Q: What does DD-PBE0 give for F at an interstitial site in a-Ga2O3 (site of a twofold-coordinated fluoride anion at charge -1, F–Ga distances of 2.03 and 2.08 Å, Fermi energy at the conduction band edge, with respect to ½F2) (remark: a learned potential made the glass; not checked against measurements; one site in one model)?
A: The energy required to form the defect in charge state -1 is -4.07 eV.

Q: What does DFT-HSE06 give for Rh on Si's site in zinc-blende SiGe [F-43m] (an ordered alloy, net spin 0 μB at charge +1 and 1 μB at charge 0) (remark: the same atoms are lower as another defect; such values missed their lab check)?
A: The reorganisation energy λ for q = +1, starting at the q = 0 equilibrium geometry is 0.15 eV, the Huang–Rhys factor in charge state +1, starting from the geometry of charge state 0 is 12, the effective phonon frequency ħΩ for charge state +1 in the +1/0 configuration coordinate diagram is 13 meV, the reorganisation energy λ for q = 0, starting at the q = +1 equilibrium geometry is 0.14 eV, the Huang–Rhys factor in charge state 0, starting from the geometry of charge state +1 is 12 and the effective phonon frequency ħΩ for charge state 0 in the +1/0 configuration coordinate diagram is 12 meV.

Task: estimate the scalar-relativistic r2SCAN result for an isolated pair of neutral N and Ta atoms (lowest electronic state found).
Answer: E_HOMO at R = 1.1 Å -3.97 eV, E_HOMO at R = 1.2 Å -3.95 eV, E_HOMO at R = 1.3 Å -4.78 eV, E_HOMO at R = 1.4 Å -5.10 eV and E_HOMO at R = 1.5 Å -5.38 eV

Task: estimate the DFT-HSE06 result for missing O atom with N added, near the boundary of amorphous Al2O3 on amorphous In3GaZn2O8 (distance from interface 1 into the amorphous In3GaZn2O8: 0.4 Å) (remark: one site in one model; shallow levels aren't counted; the passivant doesn't stay bonded at the defect).
Answer: energetically favored charge state with the Fermi level at the top of the valence band of amorphous In3GaZn2O8 2 e and stable charge state at the CBM of amorphous In3GaZn2O8 0.00 e

Q: What does PBEsol on r2SCAN+rVV10 geometries give for V_O point defect at the 180° DW on (100) in o-HfO2 (Pca2_1) (tetragonal mode preserved across the wall, polar layers in registry, charge state 0, defect at (0.25, 0.25, 0.25) in the nonpolar parent cell, 4-fold coordinated O site, one defect per 51 Å² of wall) (remark: not checked against measurements; the fixed cell favours places midway through a step)?
A: The E_b to the domain wall (positive if attractive) is 0.031 eV.

Task: estimate the r2SCAN-D4//PBE0-D3(BJ) result for the gas-phase reaction LuBr3 → LuBr2 + Br (remark: not checked against measurements).
Answer: bond dissociation enthalpy (BDE) at 298 K 446.7 kJ mol⁻¹

Task: estimate the HSE06 on r2SCAN+rVV10 geometries result for V_O point defect at the 180° DW on (110) in o-Hf0.5Zr0.5O2 (Pca2_1) (with the tetragonal pattern reversed and the polar layers in register, cations ordered in planes that alternate along c, charge +2, defect at (0.25, 0.25, 0.25) of the non-polar parent's cell, 4-fold O site, one defect per 74 Å² of wall) (remark: not checked against measurements; uncorrected for its images' field, which can attract the wall).
Answer: E_b to the domain wall (positive if attractive) 0.094 eV and magnitude of the defect energy difference between the two domains 0.142 eV

Task: estimate the r2SCAN+rVV10//rev-vdW-DF2 result for Al(N(CH3)2)Cl2 adsorbed on Al-terminated γ-TiAl(110) (remark: the same calculation in rev-vdW-DF2 missed its lab check; the slab's lower magnetic state isn't used).
Answer: adsorption energy E_ads (negative = bound) -2.61 eV and energy of formation from Al(s), CH4(g), NH3(g), HCl(g) and H2(g) -2.99 eV

Task: estimate the HSE06 on r2SCAN+rVV10 geometries result for a polar o-phase (Pca21) ZrO2 (001) film with 6 layers of metal ions and vacuum on both sides (polar along c, each face with 1 NH in place of 1 O per 27 Å² surface cell, polarity labels refer to the as-cut slab) (remark: not checked against measurements; the film left that phase as it relaxed, and what it became depends on the search).
Answer: excess energy normalised to surface area, averaged over both sides, taking the crystal and free NH3 and H2O at 0 K as zero 1.941 J m-2 and total energy referenced to the monoclinic (P21/c) bulk crystal and isolated NH3 and H2O at T = 0 K 601.6 meV per cation

Q: What does PBE0-D3(BJ)//ωB97X-D3(BJ) give for the gas-phase dissociative ionization e⁻ + dmae → (CH3)2NCH2CHO⁺ + H + 2 e⁻ (parent molecule: 2-dimethylaminoethoxyl radical) (remark: not checked against measurements)?
A: The reaction threshold energy from thermochemistry at 0 K is 8.61 eV.

Task: estimate the DFT-r2SCAN result for vacancy-compensated Sr-doped HfO2 (monoclinic, P21/c) with 3.12% Sr on cation sites and 1.56% vacancies on O sites (ε_xx = ε_yy = 0% referred to the polar phase's (111) plane, this phase's own lowest-energy orientation, one SQS realization, Hf31SrO63) (remark: not checked against measurements; the monoclinic phase is strongly distorted).
Answer: shortest cell edge in the pseudocubic setting 5.071 Å, intermediate pseudocubic lattice constant 5.174 Å and largest pseudocubic lattice parameter 5.424 Å

Q: What does DFT-r2SCAN give for monoclinic (P21/c) HfO2 with Gd on 6.25% of the cation sites, Ti on 3.12% of the cation sites and compensating vacancies on 1.56% of the O sites (stress-free, one quasi-random Hf29Gd2TiO63 cell)?
A: The ⟨ε^S⟩, static relative permittivity is 18.0, the minimum principal value of the static relative permittivity tensor at fixed strain is 15.4, the middle eigenvalue of the static dielectric tensor at fixed strain is 18.4 and the highest principal component of the static clamped-strain permittivity is 20.1.